Formula; Symmetry; Case; Functional; Remark; Result
1H-MoS2 monolayer, free-standing, with one top-side S point vacancy and one Ga atom; -; -; r²SCAN+rVV10; this method missed its lab check; "maximum binding energy over all sites, relative to the free atom (positive = bound) 2.55 eV; transition-state energy relative to the isolated atom, for passage through the sheet 2.37 eV; E_f at the lowest-energy site (μ_Ga = bulk Ga) 0.48 eV; energy relative to bulk Ga at the transition state for passing through 5.40 eV; most favorable site energy, adatom on the perfect sheet as reference -1.13 eV; energy change from an adatom on the pristine sheet to the transition state for crossing the sheet 3.79 eV"
single Cd atom on freestanding monolayer h-BN with a single B vacancy whose 3 rim atoms are exchanged for O; -; -; RPBE on r²SCAN+rVV10 geometries; the same calculation in r2SCAN+rVV10 missed its lab check; "maximum binding energy over all sites, relative to the free atom (positive = bound) -0.19 eV; transition-state energy relative to the isolated atom, for passage through the sheet 5.05 eV; most favorable site energy, adatom on the perfect sheet as reference 0.07 eV; energy change from an adatom on the pristine sheet to the transition state for crossing the sheet 4.93 eV"
Ir adatom on porous free-standing graphene lacking one six-atom ring, with 6 in-plane N atoms taking the place of the rim atoms; -; -; HSE06+rVV10 on r²SCAN+rVV10 geometries; the same calculation in r2SCAN+rVV10 missed its lab check; "maximum binding energy over all sites, relative to the free atom (positive = bound) 4.73 eV; most favorable site energy, adatom on the perfect sheet as reference -3.56 eV"
single Zr adatom on suspended graphene containing a triple vacancy; -; -; r²SCAN+rVV10; this method missed its lab check; "maximum binding energy over all sites, relative to the free atom (positive = bound) 9.10 eV; transition-state energy relative to the isolated atom, for passage through the sheet -9.07 eV; E_f at the lowest-energy site (μ_Zr = bulk Zr) -3.14 eV; energy relative to bulk Zr at the transition state for passing through -3.11 eV; most favorable site energy, adatom on the perfect sheet as reference -7.24 eV; energy change from an adatom on the pristine sheet to the transition state for crossing the sheet -7.21 eV"
one Fe atom on free-standing pristine monolayer 1H-NbS2; -; -; rev-vdW-DF2; the same calculation in r2SCAN+rVV10 missed its lab check; "maximum binding energy over all sites, relative to the free atom (positive = bound) 4.71 eV; transition-state energy relative to the isolated atom, for passage through the sheet -2.39 eV; E_f at the lowest-energy site (μ_Fe = bulk Fe) 0.32 eV; energy relative to bulk Fe at the transition state for passing through 2.64 eV"
one Sb adatom on free-standing monolayer 1H-MoS2 with three vacant S columns around one ring; -; -; r²SCAN+rVV10; this method missed its lab check; "maximum binding energy over all sites, relative to the free atom (positive = bound) 4.36 eV; transition-state energy relative to the isolated atom, for passage through the sheet -2.83 eV; E_f at the lowest-energy site (μ_Sb = bulk Sb) -1.57 eV; energy relative to bulk Sb at the transition state for passing through -0.04 eV; most favorable site energy, adatom on the perfect sheet as reference -4.08 eV; energy change from an adatom on the pristine sheet to the transition state for crossing the sheet -2.56 eV"
Ir (single atom) / free-standing pristine 1L 1T-HfSe2; -; -; HSE06+rVV10 on r²SCAN+rVV10 geometries; the same calculation in r2SCAN+rVV10 missed its lab check; "maximum binding energy over all sites, relative to the free atom (positive = bound) 4.78 eV; transition-state energy relative to the isolated atom, for passage through the sheet -3.57 eV"
single Mn atom on defective monolayer h-BN (free-standing, 4-atom vacancy: one B and its three first neighbours); -; -; RPBE on r²SCAN+rVV10 geometries; the same calculation in r2SCAN+rVV10 missed its lab check; "maximum binding energy over all sites, relative to the free atom (positive = bound) 1.06 eV; most favorable site energy, adatom on the perfect sheet as reference -1.13 eV"
1H-MoSe2 monolayer, free-standing, with one top-side Se point vacancy and one Mo atom; -; -; HSE06+rVV10 on r²SCAN+rVV10 geometries; the same calculation in r2SCAN+rVV10 missed its lab check; "maximum binding energy over all sites, relative to the free atom (positive = bound) 3.96 eV; most favorable site energy, adatom on the perfect sheet as reference -2.95 eV"
one calcium atom on an unsupported, defect-free monolayer of 1H-TaS2; -; -; RPBE on rev-vdW-DF2 geometries; the same calculation in r2SCAN+rVV10 missed its lab check; "maximum binding energy over all sites, relative to the free atom (positive = bound) 4.18 eV; transition-state energy relative to the isolated atom, for passage through the sheet 1.05 eV"
Cu; Fm-3m; N-N pair (interstitial N), 108-site supercell, 4.37 Å apart, sharing no host neighbours, each N beside 6 Cu; RPBE on rescaled r²SCAN geometries; "not checked against measurements; may not be converged with the k-mesh"; pair binding energy (positive when binding is favorable) -0.011 eV
Pd (single atom) / free-standing pristine 1L 1T-TiS2; -; -; HSE06+rVV10 on r²SCAN+rVV10 geometries; the same calculation in r2SCAN+rVV10 missed its lab check; "maximum binding energy over all sites, relative to the free atom (positive = bound) 3.12 eV; transition-state energy relative to the isolated atom, for passage through the sheet -0.77 eV"
one In atom on free-standing monolayer 1H-MoS2 with one Mo vacancy; -; -; HSE06+rVV10 on r²SCAN+rVV10 geometries; the same calculation in r2SCAN+rVV10 missed its lab check; "maximum binding energy over all sites, relative to the free atom (positive = bound) 5.79 eV; transition-state energy relative to the isolated atom, for passage through the sheet -3.48 eV; most favorable site energy, adatom on the perfect sheet as reference -4.30 eV; energy change from an adatom on the pristine sheet to the transition state for crossing the sheet -1.99 eV"
nickel monosilicide; Pnma; Al–O complex, with Al substituting for Si and O sitting off-center in the Ni vacancy,, MnP-type lattice, 96-site simulation cell, pair at r = 1.81 Å, nominal site separation 2.36 Å, coordination shells share no host atoms, 2 Si around O; PBEsol on rescaled r²SCAN geometries; "not checked against measurements; may include binding to the vacancy beside O"; pair binding energy (positive when binding is favorable) 0.245 eV
single Bi atom on free-standing graphene with a divacancy whose rim is decorated with one H on each of its 4 atoms; -; -; r²SCAN+rVV10; this method missed its lab check; "maximum binding energy over all sites, relative to the free atom (positive = bound) -0.06 eV; transition-state energy relative to the isolated atom, for passage through the sheet 3.86 eV; E_f at the lowest-energy site (μ_Bi = bulk Bi) 2.61 eV; energy relative to bulk Bi at the transition state for passing through 6.40 eV; most favorable site energy, adatom on the perfect sheet as reference 0.24 eV; energy change from an adatom on the pristine sheet to the transition state for crossing the sheet 4.03 eV"
one manganese atom on free-standing monolayer 1H-MoSe2 with oxygen in place of one selenium of the upper face; -; -; RPBE on r²SCAN+rVV10 geometries; the same calculation in r2SCAN+rVV10 missed its lab check; "maximum binding energy over all sites, relative to the free atom (positive = bound) 0.68 eV; transition-state energy relative to the isolated atom, for passage through the sheet 1.22 eV; most favorable site energy, adatom on the perfect sheet as reference -0.51 eV; energy change from an adatom on the pristine sheet to the transition state for crossing the sheet 1.39 eV"
single-atom Sb on a free-standing graphene monolayer with a C divacancy; -; -; r²SCAN+rVV10; this method missed its lab check; "maximum binding energy over all sites, relative to the free atom (positive = bound) 4.22 eV; transition-state energy relative to the isolated atom, for passage through the sheet -3.23 eV; E_f at the lowest-energy site (μ_Sb = bulk Sb) -1.43 eV; energy relative to bulk Sb at the transition state for passing through -0.44 eV; most favorable site energy, adatom on the perfect sheet as reference -4.05 eV; energy change from an adatom on the pristine sheet to the transition state for crossing the sheet -3.06 eV"
one Rh atom on free-standing monolayer 1H-MoSe2 with a vacancy of one Mo and all its six Se neighbours; -; -; HSE06+rVV10 on r²SCAN+rVV10 geometries; "the same calculation in r2SCAN+rVV10 missed its lab check; includes a lasting relaxation of the sheet; the empty opening is metastable"; "maximum binding energy over all sites, relative to the free atom (positive = bound) 6.26 eV; most favorable site energy, adatom on the perfect sheet as reference -3.84 eV"
one W atom on free-standing pristine monolayer 1T-HfS2; -; -; rev-vdW-DF2 on r²SCAN+rVV10 geometries; "the same calculation in r2SCAN+rVV10 missed its lab check; may not be converged"; "maximum binding energy over all sites, relative to the free atom (positive = bound) 5.17 eV; transition-state energy relative to the isolated atom, for passage through the sheet -2.94 eV"
single Ru atom on freestanding monolayer h-BN with a single B vacancy whose 3 rim atoms are exchanged for O; -; -; rev-vdW-DF2 on r²SCAN+rVV10 geometries; the same calculation in r2SCAN+rVV10 missed its lab check; "maximum binding energy over all sites, relative to the free atom (positive = bound) 0.92 eV; transition-state energy relative to the isolated atom, for passage through the sheet 0.96 eV; most favorable site energy, adatom on the perfect sheet as reference 0.23 eV; energy change from an adatom on the pristine sheet to the transition state for crossing the sheet 2.11 eV"
free-standing defect-free H-phase WSe2 monolayer with one Au adatom, at 6% biaxial tensile strain; -; -; HSE06+rVV10 on r²SCAN+rVV10 geometries; the same calculation in r2SCAN+rVV10 missed its lab check; "maximum binding energy over all sites, relative to the free atom (positive = bound) 0.85 eV; transition-state energy relative to the isolated atom, for passage through the sheet 0.24 eV"
one Ir atom on free-standing monolayer 1T-PtSe2 with one Se vacancy in the upper face; -; -; rev-vdW-DF2 on r²SCAN+rVV10 geometries; the same calculation in r2SCAN+rVV10 missed its lab check; "maximum binding energy over all sites, relative to the free atom (positive = bound) 5.60 eV; most favorable site energy, adatom on the perfect sheet as reference -1.47 eV"
free-standing defect-free H-phase WSe2 monolayer with one Ir adatom, at 6% biaxial tensile strain; -; -; RPBE on r²SCAN+rVV10 geometries; the same calculation in r2SCAN+rVV10 missed its lab check; "maximum binding energy over all sites, relative to the free atom (positive = bound) 4.32 eV; transition-state energy relative to the isolated atom, for passage through the sheet -2.86 eV"
1H-MoTe2 monolayer, free-standing, with one top-side Te point vacancy and one Pd atom; -; -; rev-vdW-DF2 on r²SCAN+rVV10 geometries; the same calculation in r2SCAN+rVV10 missed its lab check; "maximum binding energy over all sites, relative to the free atom (positive = bound) 4.43 eV; transition-state energy relative to the isolated atom, for passage through the sheet -1.18 eV; most favorable site energy, adatom on the perfect sheet as reference -1.90 eV; energy change from an adatom on the pristine sheet to the transition state for crossing the sheet 1.35 eV"
one Ni atom on free-standing pristine graphene, at 2% biaxial tension; -; -; RPBE on r²SCAN+rVV10 geometries; the same calculation in r2SCAN+rVV10 missed its lab check; "maximum binding energy over all sites, relative to the free atom (positive = bound) 0.98 eV; transition-state energy relative to the isolated atom, for passage through the sheet 6.33 eV"
one zirconium atom on an unsupported, defect-free monolayer of 1H-MoS2; -; -; HSE06+rVV10 on r²SCAN+rVV10 geometries; "the same calculation in r2SCAN+rVV10 missed its lab check; a lower state that displaces an atom of the sheet isn't counted"; maximum binding energy over all sites, relative to the free atom (positive = bound) 3.13 eV
one Ti atom on freestanding graphene containing a 55-77 Stone-Wales defect; -; -; HSE06+rVV10 on r²SCAN+rVV10 geometries; the same calculation in r2SCAN+rVV10 missed its lab check; "maximum binding energy over all sites, relative to the free atom (positive = bound) 2.47 eV; transition-state energy relative to the isolated atom, for passage through the sheet 1.11 eV; most favorable site energy, adatom on the perfect sheet as reference -1.13 eV; energy change from an adatom on the pristine sheet to the transition state for crossing the sheet 2.45 eV"
isolated W atom on substrate-free 1H-MoS2 single layer with a same-side S vacancy pair on nearest-neighbour sites of the upper face; -; -; rev-vdW-DF2 on r²SCAN+rVV10 geometries; "the same calculation in r2SCAN+rVV10 missed its lab check; a lower state that displaces an atom of the sheet isn't counted"; "maximum binding energy over all sites, relative to the free atom (positive = bound) 6.21 eV; most favorable site energy, adatom on the perfect sheet as reference -4.07 eV"
Bi single atom on defective free-standing 1H-MoSe2 monolayer with a seven-atom vacancy (1 Mo + its 6 Se neighbours); -; -; r²SCAN+rVV10; "this method missed its lab check; the empty opening is metastable"; "maximum binding energy over all sites, relative to the free atom (positive = bound) 5.77 eV; E_f at the lowest-energy site (μ_Bi = bulk Bi) -3.22 eV; most favorable site energy, adatom on the perfect sheet as reference -5.44 eV"
free-standing h-BN monolayer with one B vacancy and one Rh adatom, at 6% biaxial tensile strain; -; -; r²SCAN+rVV10; this method missed its lab check; "maximum binding energy over all sites, relative to the free atom (positive = bound) 8.49 eV; transition-state energy relative to the isolated atom, for passage through the sheet -7.38 eV; E_f at the lowest-energy site (μ_Rh = bulk Rh) -2.70 eV; energy relative to bulk Rh at the transition state for passing through -1.59 eV; most favorable site energy, adatom on the perfect sheet as reference -7.00 eV; energy change from an adatom on the pristine sheet to the transition state for crossing the sheet -5.89 eV"
lone yttrium adatom on suspended monolayer graphene with a carbon monovacancy; -; -; r²SCAN+rVV10; this method missed its lab check; "maximum binding energy over all sites, relative to the free atom (positive = bound) 6.32 eV; transition-state energy relative to the isolated atom, for passage through the sheet -0.96 eV; E_f at the lowest-energy site (μ_Y = bulk Y) -1.98 eV; energy relative to bulk Y at the transition state for passing through 3.37 eV; most favorable site energy, adatom on the perfect sheet as reference -4.57 eV; energy change from an adatom on the pristine sheet to the transition state for crossing the sheet 0.79 eV"
single Li adatom on freestanding graphene with one C vacancy, lattice expanded 2% in both in-plane directions; -; -; RPBE on r²SCAN+rVV10 geometries; the same calculation in r2SCAN+rVV10 missed its lab check; "maximum binding energy over all sites, relative to the free atom (positive = bound) 2.65 eV; transition-state energy relative to the isolated atom, for passage through the sheet -0.21 eV"